r2SCAN meta-GGA predicts that Sn2Ru5Mg2Sb (space group Cm, monoclinic) has a density of 9.65 g/cc, a cohesive energy of the solid of 4.57 eV per atom and a DOS at the Fermi level of 0.529 per eV per atom.
r2SCAN meta-GGA predicts that Cs3LiPb5 (space group I4mm) has an average volume per atom of 48 Å3/atom.
HSE06 hybrid DFT predicts that BaMgBeP2 (space group P3m1) has a calculated band gap of 1.5 eV.
r²SCAN+U gives FeMgLiF6 (space group R3, rhombohedral) an average volume per atom of 11 Å3/atom.